Task: estimate the HSE06 result for CrWB8 (space group P2/m) (1 + 1 superlattice).
Answer: density of states within about 0.4 eV of the Fermi energy 0.085 states/eV per atom